Calculated properties

1. ZnTe (zinc telluride) (space group F-43m), interstitial H atom (Hᵢ): HSE06 hybrid DFT closest hydrogen–tellurium distance, charge state +1 1.69 angstrom, closest hydrogen–zinc distance, charge state -1 1.70 angstrom